First-principles data

When the (11-20) surface of Ge3Si (R3m) (4.0 Å film, hydrogen-capped) is calculated with DFT-LDA (remark: doubtful: it includes the strain energy of another functional's geometry), the surface energy referenced to the bulk and molecular H2 is 0.214 J m-2.

We ran r2SCAN meta-GGA on YScGaN3 (P3m1, #156) and found that its computed widest DOS gap near the Fermi level E_F is 1.183 eV and its computed HOMO-LUMO gap is 1.183 eV.

When the (100) surface of Al2SeS (Pmn21) (7.5 Å film) is calculated with r2SCAN meta-GGA, the computed smallest direct gap is 1.957 eV.

We ran DFT (PBE) on a neutral Si-on-Ge antisite defect in GeSi5 (I-4m2, #119) (30-atom cell) and found that its computed widest DOS gap near the Fermi level E_F is 0.648 eV and its computed HOMO-LUMO gap is 0.648 eV.